- Fe4CoPd2Ni (space group P4/mmm): N12 magnetic moment per atom 1.6 Bohr magnetons per atom
- Fe2Al (space group I4/mmm), (101) surface, 13.6 Å film: N12 magnetic moment per atom 1.4 Bohr magnetons per atom
- Sc₃Co₂RhPt₆ (space group No. 12): SOGGA11 magnetic moment per atom 0.3 Bohr magnetons per atom
- AgSnCrSe₃ (space group No. 63): PBEsol magnetic moment per atom 0.5 Bohr magnetons per atom
- NaNdSe₂ (space group No. 166): MS1 magnetic moment per atom 0.7 Bohr magnetons per atom
- Ca2CoO3 (space group Immm): HSE06 magnetic moment per atom 0.2 Bohr magnetons per atom
- Ir₂CoPt (space group No. 99), (110) surface plane, film thickness 3.8 Å: r2SCAN magnetic moment per atom 0.6 Bohr magnetons per atom
- Y₂Cr₂CSi₂ (space group No. 12), (100) surface plane, film thickness 12.8 Å: PBEsol magnetic moment per atom 0.3 Bohr magnetons per atom